Computed values

A neutral F monovacancy in cotunnite-type CaF2 (F-rich growth conditions, 4c site at fractional coordinates (0.48, 0.25, 0.84)) was studied in DFT (r2SCAN), where its formation energy E_f equals 7.00 eV.

Within DFT (r2SCAN), a neutral Zn vacancy in La4ZnGa3 (I4/mmm) (Zn-rich) is found to have a formation energy E_f of 0.78 eV.

Within DFT (r2SCAN), a neutral Ga monovacancy in monoclinic La2GaN3 (C2/c, no. 15) (μ_Ga at the Ga-rich limit) is found to have a formation energy E_f of 4.61 eV.

A neutral vanadium monovacancy in monoclinic Ti2V2C3 (C2/m, no. 12) (μ_V at the V-rich limit) was studied in DFT (r2SCAN), where its formation energy E_f equals 4.62 eV.

Within DFT (r2SCAN), a neutral Cu monovacancy in θ-CuAl2 (μ_Cu at the Cu-rich limit) is found to have a formation energy E_f of 1.13 eV.

Within DFT (r2SCAN), a neutral Pd monovacancy in monoclinic Pd5B2 (C2/c, no. 15) (Wyckoff position 8f (0.21, 0.07, 0.31), in the Pd-rich limit) is found to have a formation energy E_f of 1.61 eV.

A neutral Ir monovacancy in L12 NbIr3 (μ_Ir at the Ir-rich limit) was studied in DFT (r2SCAN), where its formation energy E_f equals 3.13 eV.

Within DFT (r2SCAN), a neutral Zr monovacancy in tetragonal ordered PbZr0.25Ti0.75O3 (I4mm, no. 107) (μ_Zr at the Zr-rich limit) is found to have a formation energy E_f of 13.51 eV.

Within r2SCAN+U, a neutral Fe monovacancy in monoclinic CaFeF5 (P21/c, no. 14) (μ_Fe at the Fe-rich limit) is found to have a formation energy E_f of 12.28 eV.

Within r2SCAN+U, a neutral H vacancy in KV(HPO3)2 (Cmc21) (site 4a at 0 0.17 0.55, H-rich) is found to have a formation energy E_f of 1.70 eV.

A neutral Zr monovacancy in tetragonal CrZrF6 (I4/mmm, no. 139) (μ_Zr at the Zr-rich limit) was studied in r2SCAN+U, where its formation energy E_f equals 9.75 eV.

A neutral Ca monovacancy in triclinic Ca2V2O7 (P-1, no. 2) (Wyckoff 2i, x = 0.24, y = 0.84, z = 0.83, calcium-rich growth) was studied in DFT (r2SCAN), where its formation energy E_f equals 10.76 eV.